Simulation summary

PBEsol predicts that IrRuCo2Sc2 (C2/m, #12) has a near-Fermi-level density of states (DOS, window half-width ≈ 0.4 eV) of 1.085 states/eV per atom, a DOS spin polarization near E_F of -11.85 %, a G_VRH of 70.79 GPa, an E_VRH of 189.5 GPa, a frequency of the highest optical mode at Γ in the computed cell of 312.0 cm^-1 and a highest spin moment of any atom of 0.351 Bohr magnetons.